First-principles data

| formula | symmetry | system | functional | remark | result |
|---|---|---|---|---|---|
| m-ZrO2 | - | Sr–Cl defect pair (Sr_Zr–Cl_O), charge -2, spin 1/2, on the O site with 3 Zr at a mean 2.09 Å, about C1 symmetry, nucleus: Zr with 7 O at 2.06 to 2.30 Å, 3.09 Å from the atom with the most spin | r2SCAN on HSE06 geometries | not checked against measurements | ⁹¹Zr quadrupole coupling constant C_Q 14.5 MHz |
| ordered Hf0.5Zr0.5O2 | Pc | vacancy–W defect pair (v_Zr–W_Hf), polar orthorhombic phase, Hf and Zr in alternate (001) planes, charge -1, spin 1/2, about C1 symmetry, nucleus: Zr with 7 O at 2.00 to 2.29 Å, 2.13 Å from the atom with the most spin | PBEsol on HSE06 geometries | this charge is never the stable one | ⁹¹Zr quadrupole coupling constant C_Q 32.7 MHz; spin density integrated over the atom's Voronoi cell -0.011 electrons |